Zn4Hg3CdTe8 in P3m1 by Stillinger-Weber (force field) -> C44 14.65 GPa, Hill-averaged Poisson ratio 0.334, longitudinal wave velocity of the polycrystalline aggregate 3.285 km/s, v_t (polycrystal) 1.642 km/s, θ_D from the mean sound velocity 174.7 K
InNi4Sc in F-43m by HSE06 -> calculated electronic band gap 0.0 eV